Simulation summary

| crystal | space group | case | method | calculated Kane energy of the transition across the least direct gap [eV] |
|---|---|---|---|---|
| AlGe2HO6 | Pnma | gap: G0W0, wavelength: 589, thickness: 500 | r2SCAN | 0.00 |
| Cs2SiH2Br4 | I4/mmm | gap: G0W0, wavelength: 589, thickness: 500 | r2SCAN+rVV10 | 0.00 |
| cesium tetraiodocadmate (Cs2CdI4) | C2221 | gap: HSE06, wavelength: 589, thickness: 500 | r2SCAN+rVV10 | 3.21 |
| Ag2LiS3Sb | Cc | gap: HSE06, wavelength: 589, thickness: 500 | r2SCAN+rVV10 | 0.49 |
| calcium pentafluoroaluminate (CaAlF5) | Pnma | gap: HSE06, wavelength: 589, thickness: 500 | r2SCAN | 0.00 |
| La3NS3 | Pnma | gap: G0W0, wavelength: 589, thickness: 500 | r2SCAN | 0.00 |
| potassium metaarsenate (KAsO3) | Pbcn | gap: G0W0, wavelength: 589, thickness: 500 | r2SCAN | 0.03 |
| yttrium(III) telluride (Y2Te3) | Pnma | gap: HSE06, wavelength: 589, thickness: 500 | r2SCAN+rVV10 | 0.00 |